Computed values

At the PBEsol level, InGa$_3$PSb$_3$ [P1, triclinic] (remark: doubtful: it relaxed to a cell whose proportions differ from the given one's by over 8%) shows a bulk elastic modulus of 53 GPa.
According to LDA, a (110)-oriented surface of ScBiSe [P4/nmm, tetragonal] (8.1 Å film) has a theoretical VBM–CBM gap of 0.00 eV.
At the r2SCAN level, Zr substituting for Sn ($\mathrm{Zr_{Sn}}$) in herzenbergite (tin(II) sulfide) (1 in 16) shows a lattice constant a of 11.84 angstrom, a unit-cell edge length b of 3.955 angstrom, a length of lattice vector c of 4.314 angstrom, an average nearest-neighbor distance at the 3-coordinate dopant site of 2.506 angstrom and a relative variation of the volume per atom of -1.586 %.
At the r2SCAN level, a (010)-oriented surface of iron diantimonide (FeSb$_2$) [Pnnm, orthorhombic] (16.1 Å film) (remark: doubtful: it includes the strain energy of another functional's geometry) shows a specific surface energy of 1.11 J m-2.
According to r2SCAN, BaMg$_2$Ga$_6$ [Immm, orthorhombic] has a near-Fermi-level density of states (DOS, window half-width ≈ 0.2 eV) of 0.290 states/eV per atom.
At the LDA level, a two-dimensional (2D) nanosheet of PbAt$_2$ [R$\bar{3}$m, rhombohedral] (2 layers) shows a direction-averaged hole mass m$_h$ (harmonic mean) of 0.987 mₑ.
At the HSE06 level, the (11-20) surface of SrIn2SnO6 [R-3] (8.3 Å film) shows a specific surface energy of 1.05 J m-2.
According to HSE06, InAl3Sb2As2 [P1] has a calculated density of 4.479 g/cc, a nearest-neighbor distance averaged over all atoms of 2.552 angstrom, a lattice constant a of 7.375 angstrom, a unit-cell edge length b of 8.516 angstrom, a length of lattice vector c of 8.519 angstrom and a mean nearest-neighbour (NN) distance of antimony for a coordination number of 4 of 2.673 angstrom.
At the PBEsol level, a (100)-oriented surface of MnAu$_2$Ag [I$\bar{4}$m2, tetragonal] (8.0 Å film) shows a specific surface energy of 1.38 J m-2.
At the BLYP level, a (110)-oriented surface of Ta$_2$Ru$_3$IrAl$_2$ [P4mm, tetragonal] (10.8 Å film) shows a WF of 3.99 eV.
At the MGGAC level, a (11$\bar{2}$0)-oriented surface of NaLi$_4$NBr$_2$ [R$\bar{3}$m, rhombohedral] (3.8 Å film) shows an electron affinity of 1.40 eV.
At the BEEF-vdW level, a sheet of ZrSn2PtSe8 [C2] (1 layer) shows a direction-averaged hole mass m$_h$ (harmonic mean) of 0.371 mₑ.
According to r2SCAN, a neutral Pd vacancy ($\mathrm{V_{Pd}}$) (site 3 of 5) in CoPd$_{12}$In$_3$ [P4/mmm, tetragonal] (32-atom cell) has a near-Fermi-level density of states (DOS, window half-width ≈ 0.4 eV) of 0.726 states/eV per atom, a spin polarisation in the vicinity of the Fermi level of -12.38 %, a total spin magnetic moment of the cell of 6.308 μ_B and a max. atomic spin moment m$_s$ of 2.247 μ_B.
According to r2SCAN, Ge substituting for Sb ($\mathrm{Ge_{Sb}}$) in In$_4$AlP$_3$Sb$_2$ [I$\bar{4}$m2, tetragonal] (1 in 6) has a lattice constant a of 4.260 angstrom, a length of lattice vector c of 30.64 angstrom, an average nearest-neighbor distance at the 4-coordinate dopant site of 2.548 angstrom and a relative variation of the volume per atom of -1.404 %.
At the r2SCAN level, a (100)-oriented surface of HfRhNiZn [I$\bar{4}$m2, tetragonal] (10.1 Å film) shows a near-Fermi-level density of states (DOS, window half-width ≈ 0.2 eV) of 0.531 states/eV per atom.
At the LDA level, a neutral Pt vacancy ($\mathrm{V_{Pt}}$) in Zr$_2$PtNiGe$_4$ [Pm, monoclinic] (32-atom cell, from the pure elements) (remark: doubtful: it includes the strain energy of another functional's geometry) shows a formation enthalpy of 1.84 eV.
According to HSE06, CuHgO2 [C2/m] has a magnetic moment of 0.25 Bohr magnetons per atom.
According to LDA, a neutral At self-interstitial ($\mathrm{At_{i}}$) in AlSeAt [C2/m, monoclinic] (36-atom cell, from the pure elements) (remark: doubtful: it includes the strain energy of another functional's geometry) has a formation enthalpy of 1.01 eV.
At the PBEsol level, a (001) thin film of chromium tetraphosphide (CrP$_4$) (about 11 Å thick) shows a near-Fermi-level density of states (DOS, window half-width ≈ 0.2 eV) of 0.348 states/eV per atom, a spin polarisation in the vicinity of the Fermi level of 14.54 % and a max. atomic spin moment m$_s$ of 1.169 μ_B.
At the LDA level, In substituting for Mg ($\mathrm{In_{Mg}}$) (site 2 of 3) in Mg$_3$Cd$_3$Se$_2$Te$_4$ [P3m1, trigonal] (1 in 9) (remark: doubtful: it includes the strain energy of another functional's geometry) shows a substitutional energy of 2.09 eV.
According to SOGGA, Bi substituting for Si ($\mathrm{Bi_{Si}}$) (next to 6 Pt and 3 Zr) in Zr$_3$Pt$_4$Si$_4$ [C2/m, monoclinic] (1 in 12) (remark: doubtful: it includes the strain energy of another functional's geometry) has a substitutional energy of 3.34 eV.
At the r2SCAN+SOC level, a (100)-oriented surface of Zr$_3$Ga$_5$ [Cmcm, orthorhombic] (8.8 Å film) shows a WF of 3.92 eV.
According to r2SCAN+SOC, Ca$_3$Ir$_2$Si$_4$ [C2/m, monoclinic] has a near-Fermi-level density of states (DOS, window half-width ≈ 0.4 eV) of 0.388 states/eV per atom.
According to TASK, Ga$_2$Al$_4$N$_3$As$_3$ [P3m1, trigonal] has a near-Fermi-level density of states (DOS, window half-width ≈ 0.4 eV) of 0.037 states/eV per atom.